When Ca2NiIr3 (space group R-3m) is calculated with DFT-r2SCAN, the reflectivity at 450 nm is 64 %, the reflectivity at 550 nm is 67 %, the reflectivity at 633 nm is 71 % and the reflectivity at 650 nm is 71 %.